Calculated properties

formula & symmetry & system & functional & remark & result \\
\hline
otherwise H-covered Si(001)-2×1, with one As atom in the nearest like top site that isn't bonded to the site & - & reaction Cl* + H* → HCl(g) (recombinative desorption) at the two atoms of one dimer (Si-Cl and Si-H), no H on As, 2.36 nm² cell & rev-vdW-DF2//r2SCAN+rVV10 & not checked against measurements & reaction energy ΔEr to the isolated products 2.80 eV; reaction energy to the adsorbed products, before desorption 2.49 eV; desorption energy E_des (gaseous product) 0.31 eV \\
gaseous YCl2(NCO) & - & name: dichloro(isocyanato)yttrium & binary-encounter-Bethe (BEB) theory on Hartree-Fock orbitals with an ωB97M-V threshold & not checked against measurements; Hartree-Fock's electronic state may differ from DFT's & 100 eV total electron ionisation (EI) cross-section 13.5 Å²; 200 eV total electron ionisation (EI) cross-section 10.9 Å²; 500 eV total electron ionisation (EI) cross-section 6.49 Å²; 1000 eV total electron ionisation (EI) cross-section 3.96 Å² \\
orthorhombic Pd1 Si1 & Pnma, orthorhombic & random distribution of silicon vacancies, 12% of Si sites, equivalent to 6.2 per 100 total lattice sites & PBEsol & a cell changed shape, which a film might not allow & DOS at EF 0.26 states/(eV atom) \\
vacant O site in low-density amorphous InGaZnO4 (mass density 4.75 g/cm³) & - & avg. over sites & HSE06 & a learned potential made the glass; probably too shallow; leaves out levels buried in the valence band, so may be too shallow & position of the filled Kohn-Sham defect state relative to the CBM, q = 0 -1.66 eV \\